Computed values

orthorhombic hafnium titanium silicide (Hf<sub>3</sub>TiSi<sub>4</sub>) (Cmmm)
functional: r2SCAN
density of states within about 0.2 eV of the Fermi level: 0.229 states/eV per atom

orthorhombic intermetallic Hf<sub>3</sub>Zr<sub>4</sub>In (Pmm2)
functional: LDA
density of states within about 0.2 eV of the Fermi level: 0.929 states/eV per atom

tetragonal hafnium nickel silicide (HfNi<sub>2</sub>Si<sub>2</sub>) (I4/mmm), +2% biaxial strain parallel to (001)
functional: PBEsol
density of states within about 0.2 eV of the Fermi level: 0.478 states/eV per atom
energy relative to the unstrained cell: 6.734 meV/atom
mean in-plane stress, positive in tension: 4.212 GPa

trigonal NbMoS<sub>2</sub>Se<sub>2</sub> (P3m1), (0001) biaxial strain, ε<sub>∥</sub> = -3.6%, ε<sub>⊥</sub> = 0
functional: PBE+D3(BJ)
density of states within about 0.2 eV of the Fermi level: 0.479 states/eV per atom
energy relative to the unstrained cell: 39.40 meV/atom
mean in-plane stress, positive in tension: -9.566 GPa

Fe3Pd4Pt (I4/mmm), on the lattice of Fe3Co4Pt
functional: r2SCAN
density of states within about 0.2 eV of the Fermi level: 0.719 states/eV per atom
spin polarisation near the Fermi level: -63.12 %
largest spin moment on one atom: 3.199 μB

orthorhombic intermetallic CoAuInBi (Pmn2<sub>1</sub>)
functional: LDA
density of states within about 0.2 eV of the Fermi level: 0.630 states/eV per atom

orthorhombic AlB<sub>4</sub>As<sub>5</sub> (Fmm2)
functional: r2SCAN
density of states within about 0.2 eV of the Fermi level: 0.222 states/eV per atom

ZrAgZnC2 (I-4m2)
functional: PBE
density of states within about 0.2 eV of the Fermi level: 0.436 states/eV per atom